1,3-dimethylimidazol-2-ylidene adsorbed on Co(0001), with a full layer of H in fcc hollows, adsorbed as the whole molecule, 1.19 per square nanometre / vdW-DF2 (remark: at best metastable, as a reacted form is lower in r2SCAN+rVV10; a bond of the surface opens) / minimum C-Co distance between adsorbate C and surface Co: 2.04 Å